formula	case	method	remark	result
oxygen interstitial close to the amorphous SiO₂/amorphous InGaZnO₄ interface	0.4 Å into the amorphous InGaZnO4 from interface 2, bonded to 1 O + 1 Si at charge +1, bonded to 1 Si + 1 Zn at charge -2	DFT-r2SCAN	one site in one model; one charge is only metastable; the glass itself may hold the carrier; the defect moves or rebonds away from this site; the same calculation in HSE06 missed its lab check	ε(+1/0) − E_VBM, a-InGaZnO₄ -0.10 eV
V_O defect in the interface region of a-Al₂O₃ on a-InGaZnO₄	a-InGaZnO₄ side, 2.4 Å from interface 1, local coordination 2 Ga + 1 Zn	DFT-r2SCAN	one site in one model; one charge is only metastable; the glass itself may hold the carrier; a nearby site is lower; a lower state of another sort isn't counted; not converged with the cell's size; a lower structure may be missing; the same calculation in HSE06 missed its lab check	ε(+2/+1) − E_VBM, a-InGaZnO₄ 2.03 eV; ε(+2/0) − E_VBM, a-InGaZnO₄ 1.74 eV
V_O + S near the interface of a-HfO₂ on a-InGaZnO₄	0.8 angstroms inside the InGaZnO₄ (amorphous) from interface 1	TASK	one site in one model; the glass itself may hold the carrier; the passivant doesn't stay bonded at the defect; includes a wider rearrangement of the stack; the same calculation in HSE06 missed its lab check	ε(+4/+2) − E_VBM, a-InGaZnO₄ 1.61 eV